DFT results

a-Hf₀.₇Mg₀.₃O₁.₂₄N₀.₃₁ on SiGe
functional: dielectric-dependent PBE0
remark: a learned potential made the glass; this method failed its lab check
computed E_g,ins: 4.770 eV

a-Y₀.₇Hf₀.₃O₁.₆₅ on single-layer MoSe₂
functional: r²SCAN with hybrid band edges
remark: a learned potential made the glass; this method failed its lab check
ΔE_c (Y₀.₇Hf₀.₃O₁.₆₅ relative to MoSe₂): 2.938 eV
ΔE_v (barrier for holes): 1.156 eV

film of orthorhombic SiS₂ (010) on stannite-type Cu₂CdGeTe₄ (001)
functional: r²SCAN+rVV10
work of separation (WoS): 0.19 J/m^2
shortest nearest-neighbour distance across the interface: 2.42 Å
interfacial dipole: -0.45 eV

zinc-blende BN (110) with a cubic C (110) overlayer
functional: HSE
remark: this method missed its lab check
conduction band lineup (C measured from BN): 1.12 eV

antimony replacing silicon at the interface between type-B CoSi₂(111) and Si(111), incorporated dose: 1.95x10^14 at/cm2
functional: r²SCAN
remark: a lone dopant may differ; an idealized interface; this method failed its lab check
n-SBH shift relative to the undoped interface: -0.31 eV

AlAs/GaAs₁₋ₓPₓ (x = 0.5625) heterojunction, (001) orientation, at the in-plane lattice constant of AlAs
functional: HSE06+SOC
conduction band lineup (GaAs₀.₄₃₇₅P₀.₅₆₂₅ measured from AlAs): 0.121 eV
valence band lineup (AlAs measured from GaAs₀.₄₃₇₅P₀.₅₆₂₅): -0.443 eV
computed E_g(AlAs): 1.992 eV
computed E_g(GaAs₀.₄₃₇₅P₀.₅₆₂₅): 1.671 eV

LaSn3 on GaN(000-1)
functional: r²SCAN
interfacial energy γ: 1.04 J/m^2

AlP0.1875Sb0.8125/AlAs0.25Sb0.75 on InAs(001)
functional: HSE06+SOC
conduction band lineup (AlAs₀.₂₅Sb₀.₇₅ measured from AlP₀.₁₈₇₅Sb₀.₈₁₂₅): 0.066 eV
valence band lineup (AlP₀.₁₈₇₅Sb₀.₈₁₂₅ measured from AlAs₀.₂₅Sb₀.₇₅): 0.006 eV
computed E_g(AlP₀.₁₈₇₅Sb₀.₈₁₂₅): 1.340 eV
computed E_g(AlAs₀.₂₅Sb₀.₇₅): 1.412 eV

P63/mmc Ta4AlC3(0001) on Fm-3m CaF2(110)
functional: r²SCAN+rVV10 with HSE06 band edges
remark: this method failed a lab check: a barrier's change between two metals on one substrate
n-type Schottky barrier: 2.14 eV
p-type Schottky barrier: 7.35 eV

film of tetragonal AlGaAs₂ (001) [zincblende (100)] on tetragonal AgLaOS (001)
functional: r²SCAN+rVV10
work of separation (WoS): 1.59 J/m^2
shortest nearest-neighbour distance across the interface: 2.30 Å
interfacial dipole: 0.13 eV

GaAs₁₋ₓSbₓ (x = 0.6875)/InₓAl₁₋ₓAs (x = 0.5) heterojunction, (001) orientation, at the in-plane lattice constant of InP
functional: HSE06+SOC
conduction band lineup (In₀.₅Al₀.₅As measured from GaAs₀.₃₁₂₅Sb₀.₆₈₇₅): -0.091 eV
valence band lineup (GaAs₀.₃₁₂₅Sb₀.₆₈₇₅ measured from In₀.₅Al₀.₅As): 0.868 eV
computed E_g(GaAs₀.₃₁₂₅Sb₀.₆₈₇₅): 0.652 eV
computed E_g(In₀.₅Al₀.₅As): 1.429 eV

K0.5Na0.5TaO3/Sr0.5Ca0.5Sn0.25Ge0.75O3 on K0.5Na0.5TaO3(001)
functional: a dielectric-dependent hybrid+SOC
valence band lineup (K₀.₅Na₀.₅TaO₃ measured from Sr₀.₅Ca₀.₅Sn₀.₂₅Ge₀.₇₅O₃): -0.082 eV
computed E_g(K₀.₅Na₀.₅TaO₃): 3.946 eV
computed E_g(Sr₀.₅Ca₀.₅Sn₀.₂₅Ge₀.₇₅O₃): 3.481 eV

film of cubic LaMg (110) on cubic LaAlO₃ (110)
functional: r²SCAN+rVV10
remark: this method failed a lab check: work of separation
work of separation (WoS): 2.37 J/m^2

RuAl (110) bonded to ZrO₂ (100) (polar orthorhombic hafnia structure)
functional: r²SCAN+rVV10
remark: this method failed a lab check: a work of adhesion's change between two substrates
interfacial cleavage energy: 1.74 J/m^2
adhesion energy W_ad (capped at twice the metal's surface energy): 1.74 J/m^2
θ_c: 111 degrees

cubic SiGe (110) with a tetragonal BaWO₄ (001) overlayer
functional: r²SCAN+rVV10 with HSE06 band edges
valence band lineup (BaWO₄ measured from SiGe): -4.82 eV
conduction band lineup (BaWO₄ measured from SiGe): 0.39 eV

film of cubic AlP (110) on bixbyite Gd₂O₃ (110)
functional: r²SCAN+rVV10
work of separation (WoS): 2.12 J/m^2
shortest nearest-neighbour distance across the interface: 1.78 Å
interfacial dipole: 3.24 eV

Rh (111) bonded to C (0001) (graphite structure)
functional: r²SCAN+rVV10
remark: this method failed its lab check
interfacial cleavage energy: 0.72 J/m^2
adhesion energy W_ad (capped at twice the metal's surface energy): 0.72 J/m^2
θ_c: 137 degrees
experiment: Rh on C (graphite): work of adhesion 3.185 J/m² (2273 K, liquid metal, carbon-free melt, non-equilibrium contact)

Sc3Si5 on GaP(001)
functional: r²SCAN
interfacial energy γ: 0.10 J/m^2

LaGa₂ on a ZnSe (001) substrate
functional: r²SCAN with HSE06 band edges
remark: this method failed its lab check
n-type Schottky barrier: 0.64 eV
p-type Schottky barrier: 1.65 eV

S-for-P substitution at the Au/InP interface, Au(001) on InP(001), incorporated dose: 1.43x10^14 at/cm2
functional: r²SCAN
remark: the reference site may not be converged; a lone dopant may differ; an idealized interface; this method failed its lab check on Si and Ge
segregation energy E_seg from the InP interior: -0.80 eV

a-Ti₀.₇Al₀.₃O₁.₃₅N₀.₃₄ on Si
functional: dielectric-dependent PBE0
remark: a learned potential made the glass; this method failed its lab check
computed E_g,ins: 3.796 eV

Cu (111) bonded to ZnO (112̄0) (wurtzite structure)
functional: r²SCAN+rVV10
remark: this method failed a lab check: a work of adhesion's change between two substrates
interfacial cleavage energy: 1.43 J/m^2
adhesion energy W_ad (capped at twice the metal's surface energy): 1.43 J/m^2
θ_c: 103 degrees

film of FeSi-type PdGa (100) on cubic Lu₂Ti₂O₇ (100)
functional: r²SCAN+rVV10
shortest nearest-neighbour distance across the interface: 1.85 Å
interfacial dipole: 0.32 eV

film of cubic BaF₂ (110) on cubic TiN (100)
functional: r²SCAN+rVV10
remark: this method missed its lab check
film k-value (static, out-of-plane): 7.47

Cr (110) bonded to ZnTiO₃ (0001) (ilmenite structure)
functional: r²SCAN+rVV10 with HSE06 band edges
n-type Schottky barrier: 1.02 eV

film of trigonal CdAs₂O₆ (101̄2) on tetragonal ThOTe (001)
functional: r²SCAN+rVV10
work of separation (WoS): 0.50 J/m^2
shortest nearest-neighbour distance across the interface: 2.37 Å
interfacial dipole: 0.19 eV

orthorhombic BaZnF₄ (010) with an orthorhombic MgB₇ (010) overlayer
functional: r²SCAN+rVV10 with HSE06 band edges
valence band lineup (MgB₇ measured from BaZnF₄): 5.43 eV
conduction band lineup (MgB₇ measured from BaZnF₄): 0.42 eV

crystalline NbTc electrode on a-Al₂O₃, with 4.5 O/nm² at the interface
functional: r²SCAN with HSE06 band edges
remark: a learned potential made the glass; doubtful
p-type Schottky barrier: 4.087 eV

VPt on a c-BN (110) substrate
functional: r²SCAN
interfacial energy γ: 3.71 J/m^2

cubic CdS (110) with a tetragonal CuInSe₂ (110) overlayer
functional: r²SCAN+rVV10 with dielectric-dependent hybrid r²SCAN band edges
remark: this method missed its lab check
conduction band lineup (CuInSe₂ measured from CdS): -0.39 eV
experiment: the interface of CdS with CuInSe2 (chalcopyrite): conduction band offset 0.7 eV (in size, single crystal, (011) face, 298 K, CdS deposited at room temperature, non-reactive interface, photoelectron spectroscopy)

film of tetragonal CuInSe₂ (101) on tetragonal La₂O₂Te (103)
functional: r²SCAN+rVV10
work of separation (WoS): 0.57 J/m^2
shortest nearest-neighbour distance across the interface: 2.14 Å
interfacial dipole: 1.10 eV

MoIr on a GaN (0001̄) substrate
functional: r²SCAN with HSE06 band edges
remark: this method failed its lab check
n-type Schottky barrier: 0.61 eV
p-type Schottky barrier: 2.54 eV